Calculated properties

hexagonal As₄Rh₆Zn in No. 187 by DFT-r2SCAN -> energy of formation -0.46 eV per atom